Simulation summary

[DFT (r2SCAN)] molybdenum (Mo) in Im-3m, #229, substitutional-interstitial W-H pair (W on the Mo site), 108-site supercell, pair separation 2.88 Å, 2 common host neighbors, H coordinated by 4 Mo: change in the relaxation volume on pairing = 0.0 Å³, largest displacement of a host atom = 0.08 Å, Bader charge of W = -0.16 e, shortest W-Mo distance = 2.72 Å, displacement of W off the lattice site = 0.02 Å, Bader charge of H = -0.52 e